Ti3O4 (C2/m), (100) face, on: cation by r2SCAN+U => adsorption energy E_ads of CO on a surface metal or metalloid cation -1.45 eV
CsPrRu4SiAs3 (P4mm) by r2SCAN => shear modulus 45 GPa, Young's modulus (Y) 112 GPa
double perovskite Sr2LuNbO6 by HSE06 => calculated direct band gap 4.88 eV
Li4GaAl3Te4Se4 (P1), (010) face, against: water by r2SCAN+rVV10 => E_vac − E_VBM (semilocal DFT) 5.93 eV, semi-local DFT electron affinity (EA) 3.46 eV
Mo5ReAsTe7 (P1), slab: large by RPBE => DFT-RPBE adsorption energy E_ads of H -0.29 eV, DFT-RPBE adsorption energy E_ads of Cl -0.72 eV, ΔE_H* − ΔE_Cl* (RPBE) 0.43 eV
YZrN2 (R-3m) by r2SCAN => surface energy weighted by Wulff facet area fractions 1.35 J/m², area fraction of the dominant facet family in the Wulff shape 100 %, flatness of the equilibrium crystal habit 1, equilibrium crystal shape (ECS) elongation 1.01, sphericity (Wulff construction) 0.81, nanoparticle formation energy (size 5 nm) -1.809 eV per atom
Ti2OsIr2Ge2 (F-43m) by HSE06 => B (HSE06) 235 GPa, HSE06 shear modulus G 116 GPa, HSE06 Young's modulus 298 GPa
Zr8Ru2N5 (P-3m1), (01-13) face by r2SCAN => workfunction 3.59 eV